Calculated properties

VO2 in I41/amd
functional: DFT (r2SCAN)
formation energy: -2.6 eV/atom
measured: VO2 (P21/c): formation enthalpy -172 kcal/mol, or -2.486 eV/atom (298 K)

Tl₂SCl₄Br₂ in I4/mmm
functional: DFT (LDA)
formation energy: -0.9 eV/atom

FeAg₉Zn₂ intermetallic in P4/mmm
functional: PET-OMat-S (machine-learned potential)
formation energy: 0.1 eV/atom

In₃HfRh₈ intermetallic in P3m1
functional: BEEF-vdW
formation energy: -0.2 eV/atom